First-principles data

Q: What does mBEEF give for Cu<sub>3</sub>LiNi<sub>8</sub> [P-3m1]?
A: The net magnetic moment μ is 0.43 μB/atom.

Q: What does r2SCAN+rVV10 give for Mo3S4Se2 [P3m1]?
A: The theoretical band gap E<sub>g</sub> is 0.00 eV.

Task: estimate the DFT (PBEsol) result for LiBaScP2 [I-4m2].
Answer: hole effective mass m<sub>h</sub>* harmonically averaged over directions 0.609 m0, G<sub>Hill</sub> 28.22 GPa, polycrystalline Young's modulus (Hill) 70.98 GPa, stiffness matrix element C11 104.4 GPa and stiffness matrix element C12 20.89 GPa

Q: What does DFT (r2SCAN) give for Ta4RhAu3 [I4/mmm] (remark: without LO-TO splitting)?
A: The top zone-centre optical mode is 195 cm⁻¹.

Task: estimate the DFT (LDA) result for KTe [Pbam].
Answer: theoretical minimum direct band gap 0.699 eV

Task: estimate the HISS result for WV<sub>4</sub>Zr [F-43m] (at 3 GPa).
Answer: atomic volume 14.6 Å^3/atom

Q: What does PBEsol+SOC give for V<sub>4</sub>Nb<sub>2</sub>N<sub>3</sub> [C2]?
A: The density of states N(E) averaged over approximately E<sub>F</sub> ± 0.2 eV is 0.540 states/eV per atom.

Q: What does DFT (PBEsol) give for InRh<sub>3</sub>Mg<sub>3</sub> [R-3m]?
A: The min. optical phonon freq. at Γ (imag. as negative) is 75.66 cm⁻¹, the phonon contribution to the basal-plane electrical resistivity at 300 K is 9.326 μΩ cm, the e-ph resistivity at 300 K (I ∥ c) is 10.91 μΩ cm, the dimensionless electron–phonon coupling λ<sub>el</sub>-ph is 0.150 and the electronic mean free path ℓ at 300 K is 19.75 nm.

Q: What does hybrid DFT (HSE06) give for GeSi<sub>5</sub> [Imm2] ([001] axis strained uniaxially by +2%)?
A: The theoretical minimum direct band gap is 1.730 eV.

Task: estimate the r2SCAN+D3(BJ) result for GaSeF [P2<sub>1</sub>/m].
Answer: calculated density 4.460 g/cc and b lattice parameter 3.786 angstrom

Task: estimate the DFT (LDA) result for InW<sub>2</sub>Si<sub>3</sub> [P4mm].
Answer: atomic volume 14.7 Å^3/atom

Task: estimate the MACE-MPA-0 (machine-learned potential) result for Ta<sub>2</sub>ZrNbN<sub>4</sub> [Pmm2].
Answer: min. optical phonon freq. at Γ (imag. as negative) 108.2 cm⁻¹